Calculated properties

* diamond cubic Si (Fd-3m, No. 227), zinc–zinc complex (Zn_Si–Zn_Si), charge -1, spin 1/2, about C2h symmetry, nucleus: Si with 4 Si at 2.35 to 2.36 Å, 3.81 Å from the atom with the most spin, mean of 4 alike: r2SCAN on HSE06 geometries (remark: probably depends on the cell's size) Voronoi spin population of the atom 0.016 electrons